First-principles data

Crystal	Symmetry	Case	Method	Remark	Result	expt.
TaSb3O8	P-1, No. 2	-	DFT-r2SCAN	-	shear modulus 70 GPa; Young's modulus 165 GPa	-
ordered MgTe0.8S0.2	I-4m2, No. 119	-	r2SCAN+rVV10	-	lattice thermal conductivity along a at 300 K by the Boltzmann equation in r2SCAN 8.63 W/(m K); lattice thermal conductivity along b at 300 K by the Boltzmann equation in r2SCAN 8.63 W/(m K); lattice thermal conductivity along c at 300 K by the Boltzmann equation in r2SCAN 5.59 W/(m K); free path beyond which half of the heat is carried at 300 K by the Boltzmann equation in r2SCAN 87.9 nm; mean lattice thermal conductivity with one isotope of each element at 300 K by the Boltzmann equation in r2SCAN 7.90 W/(m K); share of the heat-carrying phonons' scattering that is by four-phonon collisions at 300 K by the Boltzmann equation in r2SCAN 16.0 %	-
Fe3Pb	Pmmn, No. 59	-	DFT-r2SCAN	-	volume 15.4 Å³ per atom	-
(311)-oriented Fe5B2 surface	C2/c, No. 15	-	r2SCAN+rVV10	-	surface energy 2.99 J/m²	-
Cu5O2(AsO4)2	P-1	-	DFT-HSE06	-	bulk modulus in HSE06 82 GPa; shear modulus in HSE06 44 GPa; Young's modulus in HSE06 111 GPa	-
PbNb5Se8	C2/m, No. 12	-	DFT-r2SCAN	the magnetic order is undecided	largest atomic moment 0.08 μB; magnetisation 0.01 T; size of the spin polarisation at Fermi level 10 %; lead of parallel spins over the best other order 1 meV per magnetic atom	-
Ba2TiS4	Pnma, No. 62	-	r2SCAN+rVV10	-	shear modulus 17 GPa; Young's modulus 44 GPa	-
mullite-type Bi2Fe4O9	-	-	r2SCAN+U	-	density 6.35 g/cm³; energy above competing phases 0 meV/atom	density 6530 kg/m³, or 6.53 g/cm³
ordered Mg0.5Cd0.5Se	Pna21, No. 33	temperature: 600, bands: hse06, carriers: electrons, doping: 19	phonons at Γ and the response to a field (r2SCAN+rVV10)	-	static permittivity, as AMSET was given it 7.9; polar phonon's effective energy 29 meV	-
Gd4Te7	P2	-	r2SCAN+rVV10	-	bulk modulus 58 GPa	-
Fe2P3O10	P21/m, No. 11	-	r2SCAN+U, with HSE06's ε∞	-	highest vibration at Γ, with the longitudinal shift 1323 cm⁻¹; polar coupling factor 1/ε∞ − 1/ε0 0.159	-
(111)-oriented Ta5W3 surface	P4/mmm, No. 123	-	r2SCAN+rVV10	-	surface energy 3.40 J/m²	-